Simulation summary

Crystal & Space group & System & Functional & Remark & Result \\
\hline
Co$_2$NiSi$_6$ & P$\bar{3}$m1, #164 & (0001) biaxial strain, ε = -1% & PET-OMAD-S (machine-learned potential) & - & strain energy per atom 2.636 meV atom⁻¹; ⟨σ$_∥$⟩ (tension positive) -3.363 GPa \\
ZrIr$_3$Si$_3$Ge & Pm, #6 & - & r²SCAN & doubtful: it includes the strain energy of another functional's geometry & E$_{form}$ -0.60 eV per atom \\
ZrTiVSi$_3$ & Amm2, #38 & - & MS2 & - & near-Fermi-level density of states (DOS, window half-width ≈ 0.2 eV) 0.411 states/eV per atom \\
WS$_3$ & P6/mmm, #191 & pressure: 2 GPa & GGA-PBEsol & - & unit-cell parameter a 8.947 Å; c 4.604 Å; crystal density 4.370 g cm⁻³; mean distance to the closest neighbouring atom 2.308 Å; shortest S–neighbor distance in the first coordination shell 2.302 Å; longest S–X distance (X = first-shell neighbor) 2.314 Å \\